r2SCAN gives cubic NaRa2ReO6 (#225) a minimum rhenium–oxygen bond distance d_min of 1.88 Å, a minimum sodium–oxygen bond distance d_min of 2.33 Å and a minimum radium–oxygen bond distance d_min of 2.99 Å.